DFT results

crystal; space group; case; method; remark; result
GdAsO4; I41/amd; +2.25% shear strain between [110] and [001]; r2SCAN meta-GGA; -; "largest local magnetic moment (spin contribution) 6.935 μ_B; strain energy 1.251 meV per atom; shearing stress 1.313 GPa"
NiNaCl3; R-3; -; WC; -; largest local magnetic moment (spin contribution) 1.488 μ_B
TiZrNi2O6; R3; -; PBEsol+U; -; largest local magnetic moment (spin contribution) 1.799 μ_B
PtCoF6; R-3; at a pressure of 3 GPa; vdW-DF-cx+U; -; largest local magnetic moment (spin contribution) 2.809 μ_B
GdNaSe2; R-3m; -2.4% biaxial (0001) strain at constant perpendicular cell length; HSE06 hybrid DFT; -; "largest local magnetic moment (spin contribution) 7.032 μ_B; strain energy 11.13 meV per atom; average of the two in-plane principal stresses (tension taken as positive) -2.981 GPa"
ErKS2; R-3m; -; HSE06 hybrid DFT; not the ground state; largest local magnetic moment (spin contribution) 2.998 μ_B
Ni2PtCoN; P4/mmm; -; M06-SX; "not the ground state; doubtful"; largest local magnetic moment (spin contribution) 2.362 μ_B
La6IrO12; R-3; -; r2SCAN0; -; largest local magnetic moment (spin contribution) 1.362 μ_B